[DFT-HSE06] cubic Laves phase PrOs2 (remark: 4f levels left out): theoretical VBM–CBM gap = 0.00 eV
[DFT-r2SCAN] La23RuO24(O2)12 [Pm, no. 6] (remark: the magnetic order is undecided): net magnetic moment μ = 0.04 μB per atom
[r²SCAN, harmonic] CsCa23Zr3TaO32 [Fmm2, no. 42]: r2SCAN frequency of the lowest optical mode at Γ (negative values denote imaginary frequencies) = -18 cm⁻¹, highest optical phonon frequency at the Gamma point calculated with r2SCAN without LO/TO splitting = 705 cm⁻¹, lowest phonon frequency at cell-doubling wave vectors from r2SCAN (negative values denote imaginary modes) = -14 cm⁻¹, phonon ω_min (r2SCAN, negative if imaginary, else 0) = -18 cm⁻¹, maximum phonon wavenumber at the r2SCAN level = 705 cm⁻¹
[DFT-r2SCAN] Si12O23 [P2, no. 3]: crystal density = 2.62 g/cc, energy relative to competing phases = 38 meV atom⁻¹, cohesion energy = 6.41 eV/atom